Computed values

BLYP gives Al1 Ti3 Zn2 (P2/m) a density of states within about 0.4 eV of the Fermi level of 0.948 states/eV per atom.

PBEsol+SOC gives NbCo5 (Cmmm) a density of states within about 0.4 eV of the Fermi level of 1.142 states/eV per atom, a largest spin moment on one atom of 1.339 μB and a largest orbital moment on one atom, in size of 0.060 μB.

optB88-vdW gives Ag1 Pt3 (Cmmm) a density of states within about 0.4 eV of the Fermi level of 0.909 states/eV per atom.

LDA gives Cu2 Pt1 Rh1 Te8 (C2/m) a density of states within about 0.4 eV of the Fermi level of 0.432 states/eV per atom.

LDA gives L10 ZnPt (P4/mmm) a density of states within about 0.4 eV of the Fermi level of 0.210 states/eV per atom.

LAK predicts that Al3 B3 P2 Sb4 (P3m1) has a density of states within about 0.4 eV of the Fermi level of 0.291 states/eV per atom.

r2SCAN+SOC gives Al4 Ir5 Mo2 Ru1 (I4/mmm) (ε_[100] = +0.8%, uniaxial) a density of states within about 0.4 eV of the Fermi level of 0.290 states/eV per atom.

HSE06 gives S3 Sc5 Se3 Y1 (Cm) a density of states within about 0.4 eV of the Fermi level of 0.211 states/eV per atom and an energy of mixing from Sc2SeS and Y2SeS in the R3m structure of 20.43 meV/atom.

LDA gives Ga2 Pd1 (I4/mcm) a density of states within about 0.4 eV of the Fermi level of 0.395 states/eV per atom.

HSE12s predicts that O4 Pd3 (Cmmm) has a density of states within about 0.4 eV of the Fermi level of 0.318 states/eV per atom and a highest zone-centre vibration of the computed cell of 602.2 cm⁻¹.

HSE06 gives Bi1 Mn4 Ni4 Sb3 (P-43m) a density of states within about 0.4 eV of the Fermi level of 0.279 states/eV per atom and a largest spin moment on one atom of 4.316 μB.

SCAN predicts that Y2C electride has a density of states within about 0.4 eV of the Fermi level of 0.694 states/eV per atom.

PBEsol predicts that Cr1 Si8 W3 (C222) has a density of states within about 0.4 eV of the Fermi level of 0.316 states/eV per atom and a highest zone-centre vibration of the computed cell of 451.7 cm⁻¹.

LDA gives Co4 Si4 Ta1 Zr1 (Cmmm) a density of states within about 0.4 eV of the Fermi level of 0.573 states/eV per atom.

r2SCAN+D3(BJ) gives Ag1 F5 K2 (P4/mmm) a density of states within about 0.4 eV of the Fermi level of 0.423 states/eV per atom.

rev-vdW-DF2 predicts that Ta5VPd4 (Cmmm) has a density of states within about 0.4 eV of the Fermi level of 0.781 states/eV per atom.

PBEsol gives Al3 P2 Zn1 (C2/m) a density of states within about 0.4 eV of the Fermi level of 0.378 states/eV per atom, a shear modulus (Hill average) of 20.35 GPa, a Young's modulus (Hill average) of 56.25 GPa, a highest zone-centre vibration of the computed cell of 389.6 cm⁻¹, an energy of mixing from Al2P and Zn2P in the P-3m1 structure of 9.143 meV/atom and a Poisson's ratio (Hill average) of 0.382.

HSE06 predicts that Ge1 Si3 Ti1 W1 (P4/mmm) has a density of states within about 0.4 eV of the Fermi level of 0.258 states/eV per atom.

OFR2 gives Mg3WN3 (Cmcm) a density of states within about 0.4 eV of the Fermi level of 0.081 states/eV per atom.

WC predicts that FeCo5 (P-62m) has a density of states within about 0.4 eV of the Fermi level of 1.349 states/eV per atom, a spin polarisation near the Fermi level of -22.71 % and a largest spin moment on one atom of 2.347 μB.

PBEsol+SOC predicts that Ga1 Ir3 Y2 (R-3m) has a density of states within about 0.4 eV of the Fermi level of 0.679 states/eV per atom.

LDA gives Al1 Ba1 In1 Pt1 (Cm) (remark: doubtful) a density of states within about 0.4 eV of the Fermi level of 0.612 states/eV per atom.

LDA predicts that Pd1 Pt1 Ta10 (C2/m) has a density of states within about 0.4 eV of the Fermi level of 0.882 states/eV per atom.

HSE03 predicts that Al1 C1 Zr2 (C2/m) has a density of states within about 0.4 eV of the Fermi level of 0.307 states/eV per atom.

r2SCAN+SOC gives Al1 Fe2 (P-3m1) a density of states within about 0.4 eV of the Fermi level of 0.386 states/eV per atom, a largest spin moment on one atom of 2.510 μB and a largest orbital moment on one atom, in size of 0.043 μB.

optPBE-vdW predicts that Zr2HfNbSe8 (C2/m) (+2% biaxial strain in the (100) plane, other dimensions held) has a density of states within about 0.4 eV of the Fermi level of 0.388 states/eV per atom, an energy relative to the unstrained cell of 5.394 meV/atom and a mean in-plane stress, positive in tension of 1.688 GPa.

HSE06 gives Nb2 Ta1 (P4/mmm) a density of states within about 0.4 eV of the Fermi level of 1.161 states/eV per atom and a highest zone-centre vibration of the computed cell of 205.5 cm⁻¹.

PBEsol gives In5 Mg3 Pt4 (P-43m) a density of states within about 0.4 eV of the Fermi level of 0.445 states/eV per atom.

v2-sregTM predicts that Nb2 Re1 S8 Zr1 (P3m1) ((0001)-plane biaxial strain: -0.8%) has a density of states within about 0.4 eV of the Fermi level of 0.598 states/eV per atom, a spin polarisation near the Fermi level of 1.89 % and a largest spin moment on one atom of 0.302 μB.

HSE06 predicts that Au4 Ta1 (I4/mmm) has a density of states within about 0.4 eV of the Fermi level of 0.360 states/eV per atom.

r2SCAN+SOC predicts that MoSn3S6Se2 (C2/m) has a density of states within about 0.4 eV of the Fermi level of 0.470 states/eV per atom.

r2SCAN gives BaSrPd2Si2Ge4 (Amm2) a density of states within about 0.4 eV of the Fermi level of 0.339 states/eV per atom and an energy of mixing from BaPdSiGe2 and SrPdSiGe2 in the I4mm structure of 2.348 meV/atom.